Computed values

We ran ωB97M-V/SMD//B3LYP-D4 on the third transition state in the aqueous oxidation of the Si-H bond of Si(SiH3)(CH3)(OH)-H (a cluster model of silicon with carbon) by peracetic acid (3 further explicit waters, etchant at 1 mol/L, multistep oxidation; at this point: H-O forms, Si-H breaks, O-O breaks and H transfer) and found that its Si-H Wiberg bond order (bond to the leaving group) is 0.59, its intrinsic atomic orbital charge on the central Si is 1.13 e and its intrinsic atomic orbital charge on the leaving H is -0.19 e.
When an ordered monolayer of the thiol C12H26S (R-SH → RS* + ½ H2, R = dodecyl) on clean Co(0001) (areal density 4.76 nm⁻², 1-molecule supercell) is calculated with rev-vdW-DF2, the number of gauche bonds in the tails is 0 per cell, the mean number of bonds to the surface is 3 per molecule and the mean bond length from the molecule's S to the surface's Co is 2.25 Å.
We ran PBEsol on r2SCAN+rVV10 geometries on a substrate-free ZrO₂ film 6 cation layers thick, cut parallel to the (101) plane of the tetragonal P42/nmc crystal (indexed to 3.6 Å × 3.6 Å × 5.2 Å, 2 H₂O adsorbed on either face, 1 Sr for Zr with 1 O vacancy per 45 Å² of cell area, dopants mid-slab) (remark: not checked against measurements; includes a rearrangement of a face; sensitive to the arrangement of H) and found that its magnitude of the change on doping in the vacuum-level step is 0.16 eV.
We ran RPBE//rev-vdW-DF2 on the elementary step CH₃CH₂I* → CH₂CH₂I* + H* on Mo(110) precovered with 2.3 cyclopentadienyl groups per nm² (slab area 1.75 × 10⁻¹⁴ cm² per cell) (remark: an adsorbed state may be short-lived; the saddle is mainly another motion than the bond's breaking; further bonds break past the saddle) and found that its reverse activation barrier from the separately adsorbed products is 0.02 eV.
We ran PBEsol on r2SCAN geometries on an extra Co atom in amorphous Hf2Si2O5N2 (charge 0, mean over cells' lowest sites) (remark: not checked against measurements; a learned potential made the glass; an electronic state is unsure) and found that its solution energy (against bulk Co) is 1.89 eV and its solution energy (against a free Co atom) is -3.93 eV.
We ran r2SCAN+rVV10 on the reaction Ge-Se + NH3 → Ge-NH2 + H-Se of one molecule with one Ge-Se bond in amorphous GeSe network (in the cleavage product of an individual 2.5 Å Ge–Se bond chosen for a low-lying transition state, target Ge bearing 2 Se, departing Se shared by 2 Ge, bridging angle 93°) (remark: a learned potential made the glass; the attacked bond doesn't fully break) and found that its Bader charge of the attacked Ge is 0.87 e, its Bader charge of the leaving Se is -0.21 e, its Bader charge of the molecule's N is -1.37 e and its Bader charge of the transferred H is -0.02 e.
We ran PBEsol ΔSCF on r2SCAN+rVV10 geometries on an O atom (bonded to 2 Ge of the surface) of reacted N2O (split into N2 (with no bond to the surface) and O (on Ge)) on Ge(100)-2×1 surface saturated with H–Ge–Ge–OH dimers, all oriented the same way within a row (coverage 0.78 × 10¹⁴ cm⁻²) (remark: other products may be lower) and found that its core-level O 1s binding energy (from the vacuum level of the adsorbate-free surface, calibrated to one measured line) is 534.97 eV.
When an intermediate of the gas-phase ligand exchange BBr3 + Al(N(CH3)2)3 → BBr2N(CH3)2 + Al(N(CH3)2)2Br (total spin 0, having both the existing and the new bonds) is calculated with ωB97M-V//ωB97X-D3(BJ) (remark: not checked against measurements), the enthalpy at 298 K relative to the separated reactants is -183.7 kJ/mol.
We ran PW6B95-D3(BJ)//ωB97X-D3(BJ) on the pre-reactive complex for the protonolysis reaction RuClF₄ + HCl → RuCl₂F₃ + HF in the gas phase (multiplicity = 4) (remark: not checked against measurements) and found that its enthalpy at 298 K relative to the separated reactants is -49.6 kJ/mol.
We ran HSE06 (relaxed in HSE06) on an O vacancy holding one H in amorphous Sn-Zn oxide (Sn:Zn = 1:1) (remark: a learned potential made the glass; not checked against measurements) and found that its standard deviation over sites of the reaction energy per H of filling the vacancy from H2 gas (charge 0 when empty and +1 when filled, Fermi level at the conduction band minimum) is 0.42 eV and its standard deviation over sites of the reaction energy per H of filling the vacancy from H2 gas (charge +2 when empty and +1 when filled, Fermi level at the conduction band minimum) is 0.35 eV.
When the first intermediate on the reaction path for Hf–O cleavage by HF₂⁻(aq) in HfO₂ modeled as the Hf(OH)₃-OHf(OH)₃ cluster (4 further explicit waters, etchant at 1 mol/L, a path on which the metal first binds the new group; at this point: with the bond whole and a new group other than water on the metal) is calculated with B3LYP-D4/C-PCM, the Hf-O distance (bond to the leaving group) is 2.146 Å, the Hf-F distance (new bond) is 2.008 Å and the angle between the new bond and the bond to the leaving group is 169 degrees.
We ran r2SCAN+rVV10 on the anatase polymorph of TiO₂ with 3 Sb and 1 Li incorporated substitutionally at Ti sites for every 16 formula units (most favorable arrangement found, C2 symmetry, no external stress) (remark: not checked against measurements) and found that its calculated band gap is 3.05 eV.